First-principles data

surface of amorphous HfO2, initially bare, where 2.5 O per nm² are each replaced by 2 Cl, recoil ejection of HfCl from the surface, kick along the outward normal to the group HfCl as a whole with ligands that it shared with its neighbours, which has 3 Hf-O, 3 Hf-Cl and 1 Cl-Hf bonds to the surface and whose Hf lies 3.63 Å below the highest atom, 1.19 nm² cell at 0 K, one trajectory after a recoil of 19.79 eV, the departing fragment being the kicked atoms with any ligands that hung on them, less any that have broken away by r2SCAN molecular dynamics (remark: may be off, as the trajectory didn't conserve energy well; a learned potential made the glass) -> magnetic moment within the departing fragment's atomic spheres (at 13.94 fs) 0.00 μB, magnetic moment within the departing fragment's atomic spheres (at 25.82 fs) 0.00 μB, magnetic moment within the departing fragment's atomic spheres (at 40.99 fs) 0.00 μB, magnetic moment within the departing fragment's atomic spheres (at 58.67 fs) 0.00 μB, magnetic moment within the departing fragment's atomic spheres (at 79.24 fs) 0.00 μB, magnetic moment within the departing fragment's atomic spheres (at 103.26 fs) 0.00 μB
wurtzite GaN (P63mc), Fe on Ga's site next to interstitial F, net spin 4 μB at charge 0 and 5 μB at charge -1 by HISS (remark: the same atoms are lower as another defect; this method missed its lab check) -> transition level above valence band (0/-1) 0.90 eV, transition level below conduction band (0/-1) 3.16 eV
bare, unpassivated (110) InP, reacted SiCl4 (split into Cl3Si (on P) and Cl (on In)), coverage 0.68 per nm² by r2SCAN on r2SCAN+rVV10 geometries (remark: other products may be lower) -> shift of the vacuum level by the adsorbate (relative to the adsorbate-free surface) 0.28 eV
ferroelectric orthorhombic ZrO2 (space group Pca21) with 3.12% of the anion sites occupied by N and 3.12% by F, stress-free, Zr32O60N2F2 cell, uniform polarization reversal through the tetragonal structure by r2SCAN+rVV10 -> volume per cation site (at the transition state) 34.06 Å³, calculated band gap (at the transition state) 4.23 eV
amorphous Ga-Zn oxide (Ga:Zn = 2:1), O atom (of a hydroxyl; neighbours Ga at 1.88 Å (which has 4 O), Ga at 1.93 Å (5 O); H at 0.973 Å; 0.97 Å from the defect) at interstitial H (charge +1; as a hydroxyl; nearest metals Ga at 2.5 Å, Ga at 2.6 Å, Ga at 2.7 Å, Zn at 2.9 Å and Ga at 2.9 Å) by r2SCAN with a full core hole (remark: such values missed their lab check; a learned potential made the glass; includes a lasting rearrangement of the glass) -> shift of the onset of the O K-edge absorption (relative to the same atom without the defect) 1.33 eV, shift of the centroid of the O K-edge absorption (relative to the same atom without the defect) 0.75 eV
H2* dissociation to 2 H* on Rh(111) + 1.9 hfac/nm², 1.57 nm² cell, hfac: hexafluoroacetylacetonate by r2SCAN+rVV10//rev-vdW-DF2 (remark: the same calculation in rev-vdW-DF2 missed its lab check on clean surfaces' barriers; the slab's lower magnetic state isn't used; the clean surface's cell may differ in width) -> energy of the transition state less that on the clean surface, both relative to the gas 0.03 eV
amorphous In-Ga-Zn oxide (In:Ga:Zn = 1:3:6), 19 O atoms (those within 4 Å of the defect) at an O vacancy with one H 3.6 Å away (charge -1; as H on metal; the missing O was bonded to 4 Zn; the metals nearest to the vacant site are Zn at 1.6 Å, In at 1.6 Å, Zn at 1.9 Å, Zn at 3.3 Å and Zn at 3.5 Å) by DFT-r2SCAN (remark: not checked against measurements; a learned potential made the glass; metals trap two of the electrons, and in HSE06 such forms are almost never as stable as charge +1; without the cell's charged background, about 0.2 eV higher per unit of positive charge) -> mean initial-state O 1s binding-energy shift (relative to the same atoms without the defect) -0.01 eV
near-interface oxygen interstitial in a-Al2O3/bixbyite-In2O3(001), 0.0 Å into the amorphous Al2O3 from interface 2, bonded to 2 Al + 1 O at charge +2, bonded to 4 In at charge -2, Fermi level at the VBM of bixbyite In2O3, against O2 molecules by HISS (remark: one site in one model; its depth differs with its charge; not checked against measurements) -> formation energy (charge -1) 4.88 eV